Computed values

HfTiGe2 (R-3m, no. 166); PET-OMat-S (machine-learned potential) (remark: without LO-TO splitting); ω_max(Γ) 271 cm-1
HfSnO4 (P-4m2, no. 115); rSCAN (remark: doubtful: it includes the strain energy of another functional's geometry); E_f -2.81 eV per atom
rutile MgF2 (P4_2/mnm, no. 136), at p = 5 GPa; r²SCAN; m.p. 1821 K; vs lab value: MgF2 (P42/mnm) at ambient pressure: melting point 1266 °C
YNbO4 (P-4m2, no. 115); SCAN (remark: doubtful: it includes the strain energy of another functional's geometry); E_f -3.22 eV per atom